Calculated properties

compound, space group, case, method, remark, result
Mo2N, I41/amd, "N migration by the vacancy mechanism, path: the easiest", r²SCAN on a learned potential's paths, -, migration energy 1.89 eV
DySBr, Pmmn, "(001) surface, ending in Br over Dy, from the bulk band edges", HSE06, 4f levels left out, VBM depth below vacuum 7.52 eV